{"formula": "IrSi2", "sg": "#58", "xc": "r²SCAN+rVV10", "average volume per atom [Å^3/atom]": 15}
{"formula": "Hf2WTiSi4", "sg": "Pmm2", "xc": "BEEF-vdW", "average DOS within approximately ±0.2 eV of the Fermi level [states/eV per atom]": 0.588}
{"formula": "SnBiO2Cl", "sg": "#107", "case": "same cell size and shape as SnBiO2Br", "xc": "r²SCAN+rVV10", "mean nearest-neighbour distance [Å]": 2.451, "average nearest-neighbor distance at the 21-coordinate Cl site [Å]": 3.706}
{"formula": "AlGaTe3", "sg": "Cc", "xc": "GGA-PBEsol", "average distance between Al and its 4 nearest neighbours [Å]": 2.638, "average distance between Ga and its 4 nearest neighbours [Å]": 2.641}
{"formula": "BaSrTa2N2S4", "sg": "#107", "xc": "HISS", "calculated minimum direct energy gap [eV]": 1.155}
{"formula": "RbLi2AsBr6", "sg": "R-3", "xc": "r²SCAN", "lowest zone-center optical phonon frequency (negative if imaginary) [cm⁻¹]": 41.97, "mean high-frequency relative permittivity": 3.306, "directionally averaged long-wavelength refractive index": 1.818, "Δn (ne − no)": -0.243}
{"formula": "Cd4MgS4Se", "sg": "#160", "case": "biaxial ε∥ = +0.8%, (11-20) plane", "xc": "r²SCAN", "length of lattice vector c [Å]": 51.43, "D_calc [g cm⁻³]": 4.400, "mean nearest-neighbour distance [Å]": 2.535, "minimum distance from Cd to its nearest neighbors [Å]": 2.547, "longest Cd bond length in the first coordination shell [Å]": 2.658, "lattice strain Δd/d0 of the (11-20) planes [%]": -0.787}
{"formula": "SrInP", "sg": "#156", "xc": "RPA@r²SCAN", "enthalpy of formation [eV per atom]": -0.8}
{"formula": "AgInAu2", "sg": "#25", "xc": "HSE06", "average DOS within approximately ±0.2 eV of the Fermi level [states/eV per atom]": 0.262, "mean magnitude of the group velocity on the Fermi surface [10⁵ m/s]": 11.94}
{"formula": "CdHg4Se2Te3", "sg": "R3m", "xc": "GGA-PBEsol", "average volume per atom [Å^3/atom]": 32}
{"formula": "Ba2BeN2", "sg": "#139", "case": "+1.5% [100] uniaxial strain", "xc": "GGA-PBEsol", "remark": "doubtful", "mean high-frequency relative permittivity": 6.729, "directionally averaged long-wavelength refractive index": 2.594}
{"formula": "Ti2Rh", "sg": "I4/mmm", "case": "-1.2% biaxial strain in the (001) plane", "xc": "r²SCAN", "remark": "without LO-TO splitting", "maximum zone-center phonon frequency (no LO-TO splitting) [cm⁻¹]": 353}